- triclinic FeAgF5 [P-1, no. 2]: r2SCAN+U ΔE_f -2.06 eV/atom
- monoclinic SnTi2O5 [P21/c, no. 14]: r2SCAN+rVV10 cell volume per atom 12.2 Å3/atom
- orthorhombic NiCoSi [Pnma, no. 62]: DFT (r2SCAN) (remark: the magnetic order is undecided) site magnetic moment (max.) 1.20 μ_B, J_s 0.00 T, absolute DOS spin polarization at E_F 0.00 %, energy change from FM to the most stable non-FM ordering -2 meV per magnetic atom
- Ca2MnAl3 [P4332]: DFT (r2SCAN) shear modulus G 43 GPa, modulus of elasticity in tension 103 GPa
- monoclinic ReN2 (rhenium dinitride) [P21/c, no. 14]: DFT-PBEsol bulk elastic modulus 412 GPa
- monoclinic SnBi2CaO8 [C2/m, no. 12]: DFT (r2SCAN) magnetic moment 0.00 μB per atom
- hexagonal NbLaBaO5 [P63/mmc, no. 194]: DFT (r2SCAN) cell volume per atom 17.0 Å3/atom
- rhombohedral B3C2N3 [R-3c, no. 167]: r2SCAN+rVV10 magnetic moment 0.00 μB per atom
- orthorhombic Mg2SrO3 [Cmc21, no. 36]: DFT (r2SCAN) mass density 3.57 g cm⁻³, energy above the convex hull of competing phases 123 meV atom⁻¹, energy of cohesion 5.14 eV/atom
- orthorhombic Pb2S [Pmmn, no. 59]: r2SCAN+rVV10 mass density 8.90 g cm⁻³, energy above the convex hull of competing phases 18 meV atom⁻¹, energy of cohesion 3.52 eV/atom, electronic density of states at the Fermi level N(E_F) 0.19 per eV per atom
- Ba2Zn3Se5 [Cm]: DFT (r2SCAN) theoretical band gap 2.03 eV
- TcTe2O6 [P-421m]: DFT (r2SCAN) cell volume per atom 14.9 Å3/atom
- monoclinic CoLi3H6 [C2/m, no. 12]: DFT (r2SCAN) ΔE_f -0.36 eV/atom
- HgVO3 [R-3c]: DFT (r2SCAN) ΔE_f -1.65 eV/atom
- Ag4RuO5 [R-3m]: DFT (r2SCAN) mass density 8.05 g cm⁻³, energy above the convex hull of competing phases 203 meV atom⁻¹, energy of cohesion 3.47 eV/atom, electronic density of states at the Fermi level N(E_F) 0.52 per eV per atom
- orthorhombic Bi2TeSe6 [Pnma, no. 62]: r2SCAN+rVV10 theoretical band gap 0.71 eV